{"formula": "hydroxylated m-HfO2(-111) with 2.3 terminal and 2.3 bridging OH groups per nm²", "case": "band of the bend of OH bonded to two Hf (the 2nd highest in wavenumber of 4 such; one mode per cell) at the reacting site before the step O-H* + O-MoO2Cl* → (O)2MoO2* + HCl (earlier: MoO2Cl2 binds at O-H and loses Cl as HCl), simulation cell of 1.3 nm²", "xc": "DFT-PBEsol", "remark": "not checked against measurements; other bonds also changed, which the equation doesn't show", "IR intensity per cell with the field normal to the surface [km/mol]": 1.6}
{"formula": "hydroxylated α-cristobalite SiO2(101) (single silanols, 4.9 OH/nm²)", "case": "band of the umbrella of CH3 bonded to Si (3 modes per cell) at the reacting site before the step O-SiMe3* + ZrCl4 → O-ZrCl3* + SiMe3Cl (earlier: SiMe3(NMe2) binds at O-H and loses NMe2 as HNMe2), simulation cell of 1.6 nm²", "xc": "r2SCAN+rVV10", "remark": "not checked against measurements", "IR intensity per cell with the field normal to the surface [km/mol]": 19}
{"formula": "OH-terminated amorphous InGaZnO4 (6.9 OH nm⁻²)", "case": "band of the O-H stretch of weakly hydrogen-bonded OH bonded to two Zn (one mode per cell) at the reacting site before the step O-H* + O-MoO2Cl* → (O)2MoO2* + HCl (earlier: MoO2Cl2 binds at O-H and loses Cl as HCl), simulation cell of 1.2 nm²", "xc": "r2SCAN+rVV10", "remark": "not checked against measurements; one small patch, and a learned potential made the glass", "IR intensity per cell with the field normal to the surface [km/mol]": 39}
{"formula": "2×1 Si(001) surface (clean except at the reaction site)", "case": "band of the bend of GeH bonded to three Si (2 modes per cell) at the reacting site before the step H* + H* → H2(g) (at the two atoms of one dimer (Si-H and Ge-H)), simulation cell of 2.4 nm²", "xc": "r2SCAN+rVV10", "remark": "not checked against measurements", "IR intensity per cell with the field normal to the surface [km/mol]": 0.1}
{"formula": "bare (111)-oriented Ir", "case": "band of the bend of CH bonded to two C and Ir (mixed with the C-C stretch of CH bonded to two C and Ir; the 3rd highest in wavenumber of 5 such; 2 modes per cell) at the reacting site before the step C5H5* + H* → CpH (earlier: CpH dissociates at a bond to H), simulation cell of 1.0 nm²", "xc": "DFT-PBEsol", "remark": "not checked against measurements", "IR intensity per cell with the field normal to the surface [km/mol]": 0.2}
{"formula": "hydroxylated α-Al2O3(0001), with 15.3 bridging OH per nm²", "case": "band of the symmetric Al-O stretch of OH bonded to two Al (one mode per cell) at the reacting site after the step O-H* + (O)2HfCl2* → (O)3HfCl* + HCl (earlier: HfCl4 binds at O-H and loses Cl as HCl, then the grafted group loses Cl as HCl to another O-H), 1.4 nm² cell", "xc": "r2SCAN+rVV10", "remark": "not checked against measurements; the product may have lower forms; less sure, as it couples to atoms that were held", "IR intensity per cell with the field normal to the surface [km/mol]": 13}
{"formula": "bare (110)-oriented Mo", "case": "band of the symmetric stretch of H bonded to Mo and Si (mixed with the antisymmetric stretch of H bonded to Mo and Si; 2 modes per cell) at the reacting site before the step Cl* + SiH3* → SiH3Cl (earlier: SiH3Cl dissociates at its bond to Cl), simulation cell of 1.1 nm²", "xc": "r2SCAN+rVV10", "remark": "not checked against measurements", "IR intensity per cell with the field normal to the surface [km/mol]": 20}
{"formula": "β-Si3N4(0001) with NH2 and NH coverages of 6.0 and 6.0 nm⁻²", "case": "band of the antisymmetric Si-N stretch of NH bonded to two Si (one mode per cell) at the reacting site after the step N-H* + SiCl4 → N-SiCl3* + HCl, simulation cell of 1.5 nm²", "xc": "rev-vdW-DF2", "remark": "not checked against measurements; the product may have lower forms", "IR intensity per cell with the field normal to the surface [km/mol]": 100}